First-principles data

[r2SCAN molecular dynamics] amorphous SiO₂ with 4.1 Si-CH₃ per nm², one impact of a neutral 25 eV Kr atom, normally incident, straight-line path 0.98 Å from one H at a height of 1.2 Å above the top and 1.54 Å from a second H at a height of 1.4 Å above the top, Ts = 0 K, depth positive into the host from its highest atom, negative above (remark: the total energy wasn't well conserved; one trajectory, not a mean; a learned potential made the glass): kinetic energy of the slab (at 1.3 fs) = 0.00 eV, kinetic energy of the slab (at 10.3 fs) = 0.01 eV, kinetic energy of the slab (at 19.3 fs) = 0.21 eV, kinetic energy of the slab (at 28.3 fs) = 1.17 eV, kinetic energy of the slab (at 35.8 fs) = 2.61 eV, kinetic energy of the slab (at 38.8 fs) = 3.47 eV
[r2SCAN molecular dynamics] bare Mo(110), one impact of a neutral 5 eV Cl atom, incident along the normal, on a line that passes 0.87 Å from Mo at the top and 0.84 Å from Mo 2.1 Å below the top, slab at 0 K, depths below the host's highest atom, negative above it (remark: one trajectory, not a mean): kinetic energy of the slab (at 72.8 fs) = 1.77 eV, kinetic energy of the slab (at 177 fs) = 3.33 eV, kinetic energy of the slab (at 299.5 fs) = 2.32 eV, kinetic energy of the slab (at 415.9 fs) = 2.36 eV, kinetic energy of the slab (at 612.8 fs) = 2.31 eV
[r2SCAN molecular dynamics] bare TiN(100) slab, one impact of a neutral 5 eV H atom, along the surface normal, projectile path 1.08 Å from N at the top and 1.12 Å from Ti 0.2 Å down from the top, 0 K slab, depths from the highest atom of the host, negative above it (remark: the total energy wasn't well conserved; one trajectory, not a mean; leaves out the loss to the electrons, which may be larger): kinetic energy of the slab (at 13 fs) = 0.61 eV, kinetic energy of the slab (at 15.2 fs) = 0.89 eV, kinetic energy of the slab (at 19.7 fs) = 1.01 eV, kinetic energy of the slab (at 22 fs) = 0.87 eV, kinetic energy of the slab (at 24.3 fs) = 0.73 eV, kinetic energy of the slab (at 28.9 fs) = 0.51 eV
[r2SCAN molecular dynamics] β-Si₃N₄(0001) with NH₂ and NH coverages of 6.0 and 6.0 nm⁻², one impact of a neutral 50 eV Ar atom, θ = 0°, aim point 0.1 Å from the topmost Si atom, impact parameters 0.52 Å to H at 0.9 Å above the top and 0.98 Å to N at the top, T = 0 K, depth positive below the host's topmost atom and negative above (remark: one trajectory, not a mean): kinetic energy of the slab (at 196.1 fs) = 12.28 eV, kinetic energy of the slab (at 277 fs) = 10.99 eV
[r2SCAN molecular dynamics] Cl-terminated Si₀.₅Ge₀.₅(100)-(2×1) (one Cl per dimer atom), one impact of a neutral 15 eV Ar atom, θi = 0°, b = 0.53 Å from Cl at +2.0 Å and 1.22 Å from Ge at 0 Å relative to the top, T_slab = 0 K, depth positive below the host's top atom and negative above (remark: one trajectory, not a mean): kinetic energy of the slab (at 194.8 fs) = 3.12 eV, kinetic energy of the slab (at 320.8 fs) = 3.67 eV
[r2SCAN molecular dynamics] bare W(110), one impact of a neutral 75 eV Ar atom, incident along the normal, aimed at a point 0.1 Å from the middle of the widest gap between the top atoms, on a line that passes 1.57 Å from W at the top and 1.73 Å from W at the top, slab at 0 K, depths below the host's highest atom, negative above it (remark: one trajectory, not a mean): kinetic energy of the slab (at 319.7 fs) = 22.12 eV, kinetic energy of the slab (at 362.1 fs) = 18.76 eV, kinetic energy of the slab (at 698.9 fs) = 16.07 eV